Au₂RhZr (I-4m2) was studied in DFT (r2SCAN), where its DOS(EF) (with SOC) equals 0.33 per eV per atom. PdTmGe (Imm2) was studied in DFT (r2SCAN), where its N_5d(EF) of Tm in states/(eV·Tm atom) equals 0.39, its N_4d(EF) of Pd in states/(eV·Pd atom) equals 0.20, its N_4s(EF) of Ge in states/(eV·Ge atom) equals 0.015 and its N_4p(EF) of Ge in states/(eV·Ge atom) equals 0.36.